Computed values

Q: What does PET-MAD-S 1.6 (machine-learned potential) give for Zn3N2 (zinc nitride) (space group C2/m)?
A: The lowest optical phonon at the zone centre (negative if imaginary) is 35.91 cm⁻¹.

Task: estimate the LDA result for Sn8GeSi (space group I-4).
Answer: lowest optical phonon at the zone centre (negative if imaginary) 59.43 cm⁻¹

Task: estimate the PBEsol result for the Sc-Mg compound Sc2Mg (space group Cmcm).
Answer: lowest optical phonon at the zone centre (negative if imaginary) 90.20 cm⁻¹

Q: What does MACE-MPA-0 (machine-learned potential) give for the Pt-Cd-Ag compound PtCdAg2 (space group P4mm)?
A: The lowest optical phonon at the zone centre (negative if imaginary) is 64.06 cm⁻¹.

Task: estimate the PBEsol result for SiGe3 (space group I-42d).
Answer: lowest optical phonon at the zone centre (negative if imaginary) 80.63 cm⁻¹

Q: What does PBEsol give for the Hf-Zr-Ni compound HfZrNi4 (space group F-43m)?
A: The lowest optical phonon at the zone centre (negative if imaginary) is 91.08 cm⁻¹.

Q: What does PET-OMAD-S (machine-learned potential) give for AuZn2Ga (space group R3m)?
A: The lowest optical phonon at the zone centre (negative if imaginary) is 79.12 cm⁻¹.

Q: What does PBEsol give for titanium palladium germanide (TiPdGe) (space group P-6m2)?
A: The lowest optical phonon at the zone centre (negative if imaginary) is 88.65 cm⁻¹, the resistivity from phonons at 300 K (in the basal plane) is 46.73 μΩ cm, the resistivity from phonons at 300 K (along c) is 15.24 μΩ cm, the electron-phonon coupling constant λ is 0.270 and the electrons' mean free path at 300 K is 6.801 nm.

Task: estimate the MACE-MPA-0 (machine-learned potential) result for GaGe2Sb (space group I-42d) (at 4.5 GPa).
Answer: lowest optical phonon at the zone centre (negative if imaginary) 34.72 cm⁻¹

Task: estimate the PBEsol result for magnesium ruthenium tin oxide (MgRuSn2O6) (space group C2/m).
Answer: lowest optical phonon at the zone centre (negative if imaginary) -69.31 cm⁻¹

Task: estimate the r²SCAN+D3(BJ) result for Sn3TeSe5 (space group R3) (in the unit cell of Pt3TeSe5).
Answer: lowest optical phonon at the zone centre (negative if imaginary) 69.94 cm⁻¹

Task: estimate the SevenNet-0 (machine-learned potential) result for the Sc-Au-Rh compound Sc3Au2Rh (space group P4/mmm).
Answer: lowest optical phonon at the zone centre (negative if imaginary) 37.24 cm⁻¹

Task: estimate the r2SCAN result for GaAl6BN8 (space group F-43m) (at 1.5 GPa).
Answer: lowest optical phonon at the zone centre (negative if imaginary) 203.6 cm⁻¹, mean lattice thermal conductivity at 300 K 32.34 W/(m K) and mean lattice thermal conductivity at 300 K with a single isotope of each element 32.99 W/(m K)

Q: What does r2SCAN give for the Pd-Au-Sn compound PdAu4Sn (space group C2/m) ((010) plane strained biaxially by +2.25%, remaining dimensions unchanged)?
A: The lowest optical phonon at the zone centre (negative if imaginary) is 17.09 cm⁻¹.

Task: estimate the r2SCAN result for potassium silver gold chloride (K3Ag2AuCl6) (space group C2/m).
Answer: lowest optical phonon at the zone centre (negative if imaginary) 11.91 cm⁻¹

Task: estimate the r2SCAN result for beryllium cadmium zinc selenide (BeCd2ZnSe4) (space group R3m).
Answer: lowest optical phonon at the zone centre (negative if imaginary) 27.11 cm⁻¹, mean lattice thermal conductivity at 300 K 3.077 W/(m K), lattice thermal conductivity across the c axis at 300 K 3.637 W/(m K) and mean lattice thermal conductivity at 300 K with a single isotope of each element 3.147 W/(m K)